We ran r²SCAN+rVV10 on the reaction Si3H8(g) → SiH(SiH3)2* + H* (dissociative adsorption; SiH(SiH3)2 goes to the Ge atom and H to the Si atom) at the two atoms of one dimer (bare Si and bare Ge) on Si(001)-(2×1):H surface, apart from the reacting sites (2.36 nm² cell) (remark: this method missed its lab check on barriers) and found that its barrier height referenced to the adsorbed state is 0.29 eV, its ETS − E(separated reactants) is -0.33 eV, its reverse activation barrier Ea(rev) is 2.09 eV and its effective energy barrier (largest climb from any state to any later state on the path) is 0.29 eV.

We ran r²SCAN+rVV10 on the band of the N-C stretch of CH2 bonded to C and N (mixed with the N-C stretch of CH3 bonded to N; skeletal bend at Hf bonded to three N and O; one mode per cell) at the reacting site before the step O-H* + O-Hf(NEtMe)3* → (O)2Hf(NEtMe)2* + HNEtMe (earlier: Hf(NEtMe)4 binds at O-H and loses NEtMe as HNEtMe) on amorphous SiO₂ surface carrying 4.1 × 10¹⁴ OH/cm² (1.5 nm² cell) (remark: one small patch, and a learned potential made the glass) and found that its ⟨d⟩ of the stretching bonds is 1.459 angstrom, its k∥ (Cartesian, interatomic, along the bond) is 18.5 eV/Å² and its band composition (share of the assigned motion) is 18 %.

When the polar dissociation of an isolated TaF₃Cl₂ molecule to TaF₂Cl₂⁺ and F⁻ by electron impact is calculated with PBE0-D3(BJ)//ωB97X-D3(BJ) (remark: not checked against measurements), the thermochemical threshold at 0 K is 9.73 eV.

We ran ωB97X-D3(BJ) on the transition state of the gas-phase insertion MoOCl3 + SiH2 → MoO(SiH2Cl)Cl2 (doublet path, step 2 of 2) and found that its magnitude of the imaginary wavenumber is 126 cm-1, its Hirshfeld charge of the first reactant fragment is -0.15 e and its net spin population on the first reactant fragment is 0.98.

When the gas-phase dissociative electron attachment e⁻ + BMe2(NEt2) → BMe2 + NEt2⁻ is calculated with PBE0-D3(BJ)//ωB97X-D3(BJ) (remark: not checked against measurements), the thermochemical threshold at 0 K is 4.48 eV.

We ran ωB97M-V//ωB97X-D3(BJ) on the gas-phase dissociative ionization e⁻ + Hf(OMe)4(NCMe) → Hf(OMe)4 + MeCN⁺ + 2 e⁻ (NCMe: acetonitrile) (remark: not checked against measurements) and found that its thermochemical threshold at 0 K is 12.17 eV.

We ran DFT-LDA on KNbO₃ perovskite ((001) film at -2% biaxial strain, space group P4mm, pseudocubic axes a ≤ b) (remark: the same calculation in PBEsol on the r2SCAN+rVV10 structure missed its lab check) and found that its high-frequency dielectric constant along a is 5.96, its high-frequency relative permittivity ε∞ in the b direction is 5.96 and its cc component of the high-frequency dielectric tensor ε∞ is 4.98.

We ran rev-vdW-DF2 on the (111) face of iridium with one copper atom incorporated substitutionally in its first atomic layer and found that its height h of Cu above the top atoms of the bare surface is 0.09 angstrom, its off-centre displacement of the copper atom is 0.09 angstrom, its d_min(Cu–Ir) is 2.75 angstrom, its QTAIM charge of Cu is 0.27 e and its largest shift in a host atom's position is 0.03 angstrom.

When the reaction B-N + H2O → B-OH + H-N of one molecule with one B-N bond in SiBCN glass (H atomic fraction 8%, model stoichiometry Si₂₈B₂₄N₅₄C₈H₁₀) (lowest found in a search over such bonds) is calculated with PBE0-D3(BJ) on r²SCAN+rVV10 geometries (remark: barely checked against measurements; the glass is a bond-switching model; this glass's gap and easiest reactions may be those of defects; probably about 0.2 eV too low, to judge by coupled cluster on molecules; the attacked bond doesn't fully break), the saddle-point energy (isolated molecule + pristine glass taken as zero) is -0.25 eV.

When atomic N adsorbed on Si-terminated tetragonal MoSi2(112) is calculated with rev-vdW-DF2 (remark: the surface itself rearranges), the net Bader charge of the adsorbate is -1.97 e, the adsorption-induced work function change at a coverage of one adsorbate per 1.24 nm² is 0.04 eV and the highest unscaled harmonic adsorbate frequency ω_max is 765 cm-1.

When an O vacancy holding two H (charge +1; as two H on metals; the missing O was bonded to 2 In and 2 Zn; nearest metals Zn at 1.8 Å, Zn at 2.4 Å, In at 2.5 Å, In at 2.6 Å and Zn at 2.7 Å) in a-InZnO (In:Zn = 1:3) is calculated with HSE06 hybrid DFT (remark: not checked against measurements; a learned potential made the glass; the structure isn't a minimum in HSE06), the energy with respect to the mean of the two adjacent charge states (positive means this state is never stable) is 2.08 eV.

We ran RPBE ΔSCF on r²SCAN+rVV10 geometries on a surface Mo atom (bonded to 10 Mo, and to 2 Cl of the adsorbate; 0.1 Å above the adsorbate-free surface's top heavy atom) beside reacted InCl3 (split into In (on Mo) and 3 × Cl (on Mo)) on Mo(110) (clean surface) (coverage 0.89 per nm²) (remark: its lab check passed, but had no case like this; other products may be lower) and found that its Mo 3d5/2 core-electron binding energy (CEBE) from EF on a scale anchored to one measured line is 227.81 eV and its Mo 3d5/2 relative binding energy (substrate line set to zero) is -0.08 eV.